Formula, Case, Functional, Remark, Result
Sr-substituted polar orthorhombic HfO2 with Sr on 3.12% of cation sites and 1.56% of the O sites vacant to compensate it, "(111) film at -2% biaxial strain, one quasi-random Hf31SrO63 cell", r2SCAN+rVV10, -, average Bader charge of Sr 1.58 e; average Bader charge of Hf 2.72 e; average Bader charge of O -1.36 e
"oxygen-deficient, strontium-doped HfO2 in the tetragonal P42/nmc structure (compensating vacancies on 3.12% of O sites, dopants on 6.25% of cation sites and filling one by one the adjacent cation layers stacked along b of the polar cell)", "stress-free, Hf30Sr2O62 cell", r2SCAN+rVV10, "the tetragonal cell is distorted, and is tetragonal only on average", average Bader charge of Sr 1.61 e; average Bader charge of Hf 2.73 e; average Bader charge of O -1.37 e
tetragonal (P42/nmc) ZrO2 with Sr on 3.12% of the cation sites and compensating vacancies on 1.56% of the O sites, "clamped to the polar phase's (111) plane at 0% biaxial strain, in its own lowest orientation, one quasi-random Zr31SrO63 cell", r2SCAN+rVV10, -, average Bader charge of Sr 1.59 e; average Bader charge of Zr 2.69 e; average Bader charge of O -1.35 e